Ge2InSb (space group I-42d) | SevenNet-l3i5 (machine-learned potential) (remark: without LO-TO splitting) | maximum zone-center phonon frequency (no LO-TO splitting): 211 1/cm
AlMgPt2 (space group P4/mmm), constrained to the MgAu2Al lattice | BEEF-vdW (remark: without LO-TO splitting) | maximum zone-center phonon frequency (no LO-TO splitting): 240 1/cm
In2Rh2Sn (space group P-3m1) | PET-MAD-S 1.6 (machine-learned potential) (remark: without LO-TO splitting) | maximum zone-center phonon frequency (no LO-TO splitting): 190 1/cm
FeIrLaSi2 (space group I-4m2) | HSE06 (remark: without LO-TO splitting) | maximum zone-center phonon frequency (no LO-TO splitting): 426 1/cm
Cd5MgS4Te2 (space group P1) | PET-MAD-S 1.6 (machine-learned potential) (remark: without LO-TO splitting) | maximum zone-center phonon frequency (no LO-TO splitting): 333 1/cm
tetragonal YC2 (space group I4/mmm), -1% uniaxial strain along [110] | HSE06 (remark: without LO-TO splitting) | maximum zone-center phonon frequency (no LO-TO splitting): 1719 1/cm
Ta4W (space group R-3m) | HSE06 (remark: without LO-TO splitting) | maximum zone-center phonon frequency (no LO-TO splitting): 175 1/cm
PF3 (phosphorus trifluoride) (space group Ama2), at 1.5 GPa | rVV10 (remark: without LO-TO splitting) | maximum zone-center phonon frequency (no LO-TO splitting): 775 1/cm